Computed values

Compound; Space group; Case; Functional; Result
Ir₂Co₂SiGe; P4mm; 1:1 superlattice; PET-OMat-S (machine-learned potential); bulk modulus B 223 GPa
Mg-Ir-Zn compound MgIrZn; Amm2; -; DFT-PBEsol; ΔE_f -0.29 eV per atom
LiBaCaCuO₄; Pmmm; 1:1 superlattice; SevenNet-l3i5 (machine-learned potential); ΔE_f -1.87 eV per atom
Pd-Au compound PdAu₄; Immm; -; M11-L; density of states within about 0.4 eV of the Fermi energy 0.260 states/eV per atom